First-principles data

PBEsol+DMFT predicts that orthorhombic NiCo (Pmma, #51) (at 10 GPa) has a largest local d moment surviving at long times in the paramagnet of 0.935 μB, a largest instantaneous d-shell magnetic moment of 1.636 μB and a quasiparticle mass enhancement of 2.291.
PBEsol+DMFT gives AuVO2 (R-3m) (at 15 GPa) a largest local d moment surviving at long times in the paramagnet of 0.620 μB, a largest instantaneous d-shell magnetic moment of 1.744 μB and a quasiparticle mass enhancement of 1.696.
PBEsol+DMFT gives hexagonal vanadium diboride a largest local d moment surviving at long times in the paramagnet of 0.120 μB, a largest instantaneous d-shell magnetic moment of 1.758 μB and a quasiparticle mass enhancement of 1.181.
PBEsol+DMFT predicts that FeO2I (C2/m) has a largest local d moment surviving at long times in the paramagnet of 4.790 μB and a largest instantaneous d-shell magnetic moment of 4.810 μB.
PBEsol+DMFT gives tetragonal V<sub>5</sub>Te<sub>2</sub> (I4/mmm, #139) (on the lattice of Ta5Te2) a largest local d moment surviving at long times in the paramagnet of 0.733 μB, a largest instantaneous d-shell magnetic moment of 2.088 μB and a quasiparticle mass enhancement of 1.586.
PBEsol+DMFT predicts that cubic V<sub>4</sub>N (Pm-3m, #221) (+0.5% biaxial strain in the (110) plane) has a largest local d moment surviving at long times in the paramagnet of 0.462 μB, a largest instantaneous d-shell magnetic moment of 2.020 μB and a quasiparticle mass enhancement of 1.413.
PBEsol+DMFT predicts that tetragonal PdCo<sub>2</sub>CrN (P4/mmm, #123) (+1.6% uniaxial strain along [001]) has a largest local d moment surviving at long times in the paramagnet of 3.281 μB and a largest instantaneous d-shell magnetic moment of 3.575 μB.
PBEsol+DMFT gives monoclinic Fe<sub>2</sub>S<sub>3</sub>N (Cc, #9) a largest local d moment surviving at long times in the paramagnet of 0.332 μB, a largest instantaneous d-shell magnetic moment of 1.553 μB and a quasiparticle mass enhancement of 1.531.
PBEsol+DMFT predicts that orthorhombic NiCo<sub>3</sub>Ir (Imm2, #44) has a largest local d moment surviving at long times in the paramagnet of 0.853 μB, a largest instantaneous d-shell magnetic moment of 1.633 μB and a quasiparticle mass enhancement of 1.982.
PBEsol+DMFT predicts that cubic TlCuNa<sub>2</sub>F<sub>6</sub> (Fm-3m, #225) has a largest local d moment surviving at long times in the paramagnet of 0.789 μB and a largest instantaneous d-shell magnetic moment of 0.989 μB.
PBEsol+DMFT predicts that rhombohedral niobium disulfide (R-3m, #166) has a largest local d moment surviving at long times in the paramagnet of 0.159 μB, a largest instantaneous d-shell magnetic moment of 1.675 μB and a quasiparticle mass enhancement of 1.116.
PBEsol+DMFT gives MnCo2Zn3 (Cmmm) (-0.5% biaxial strain in the (001) plane) a largest local d moment surviving at long times in the paramagnet of 3.109 μB and a largest instantaneous d-shell magnetic moment of 3.317 μB.
PBEsol+DMFT predicts that orthorhombic Co<sub>2</sub>Pt<sub>3</sub> (Cmmm, #65) has a largest local d moment surviving at long times in the paramagnet of 1.351 μB, a largest instantaneous d-shell magnetic moment of 1.819 μB and a quasiparticle mass enhancement of 2.637.
PBEsol+DMFT predicts that α-Ti (P63/mmc) (+6.75% shear strain between [0001] and [11-20]) has a largest local d moment surviving at long times in the paramagnet of 0.143 μB, a largest instantaneous d-shell magnetic moment of 1.681 μB and a quasiparticle mass enhancement of 1.216.
PBEsol+DMFT gives orthorhombic PtCoMnHf (Pmmm, #47) (+1% biaxial strain in the (001) plane) a largest local d moment surviving at long times in the paramagnet of 3.183 μB and a largest instantaneous d-shell magnetic moment of 3.414 μB.
PBEsol+DMFT gives monoclinic Ir<sub>2</sub>NiSe<sub>4</sub> (C2/m, #12) a largest local d moment surviving at long times in the paramagnet of 0.453 μB, a largest instantaneous d-shell magnetic moment of 1.047 μB and a quasiparticle mass enhancement of 1.662.
PBEsol+DMFT gives hexagonal GaCo<sub>3</sub>Ge<sub>2</sub> (P6/mmm, #191) a largest local d moment surviving at long times in the paramagnet of 0.265 μB, a largest instantaneous d-shell magnetic moment of 1.384 μB and a quasiparticle mass enhancement of 1.520.
PBEsol+DMFT gives tetragonal H<sub>4</sub>Pb<sub>2</sub>CuO<sub>4</sub>Br<sub>2</sub> (P4mm, #99) a largest local d moment surviving at long times in the paramagnet of 0.867 μB and a largest instantaneous d-shell magnetic moment of 0.941 μB.
PBEsol+DMFT predicts that Mn2P (P63/mmc) has a largest local d moment surviving at long times in the paramagnet of 0.520 μB, a largest instantaneous d-shell magnetic moment of 2.040 μB and a quasiparticle mass enhancement of 1.703.
PBEsol+DMFT predicts that trigonal TaTiSTe<sub>3</sub> (P3m1, #156) has a largest local d moment surviving at long times in the paramagnet of 0.133 μB, a largest instantaneous d-shell magnetic moment of 1.561 μB and a quasiparticle mass enhancement of 1.055.
PBEsol+DMFT gives orthorhombic NiPdCa (Imma, #74) a largest local d moment surviving at long times in the paramagnet of 0.164 μB, a largest instantaneous d-shell magnetic moment of 0.951 μB and a quasiparticle mass enhancement of 1.510.
PBEsol+DMFT gives tetragonal Ni<sub>2</sub>La<sub>3</sub>N<sub>6</sub> (I4/mmm, #139) a largest local d moment surviving at long times in the paramagnet of 0.051 μB, a largest instantaneous d-shell magnetic moment of 1.105 μB and a quasiparticle mass enhancement of 1.037.
PBEsol+DMFT gives Co2PtNi (Amm2) (-1.5% biaxial strain in the (100) plane) a largest local d moment surviving at long times in the paramagnet of 1.035 μB, a largest instantaneous d-shell magnetic moment of 1.692 μB and a quasiparticle mass enhancement of 2.301.
PBEsol+DMFT predicts that tetragonal Rh<sub>8</sub>Fe<sub>2</sub>ZrHfMg<sub>4</sub> (I4/mmm, #139) has a largest local d moment surviving at long times in the paramagnet of 2.988 μB and a largest instantaneous d-shell magnetic moment of 3.112 μB.